When trigonal WMoN₂ [#164] is calculated with PBEsol, the DOS near E_F (about ±0.2 eV) is 0.431 states/eV per atom and the average Fermi velocity is 7.447 10⁵ m/s. When Ta2MoVC4 [C2/m] (-1% biaxial strain in the (001) plane) is calculated with PW91, the DOS near E_F (about ±0.2 eV) is 0.369 states/eV per atom. When L10 PdZn is calculated with PBEsol, the DOS near E_F (about ±0.2 eV) is 0.214 states/eV per atom and the average Fermi velocity is 10.88 10⁵ m/s. We ran PBE on tetragonal Fe₂Co₃Ag₃ [#99] and found that its DOS near E_F (about ±0.2 eV) is 0.805 states/eV per atom and its maximum site-projected spin moment is 2.932 μ_B.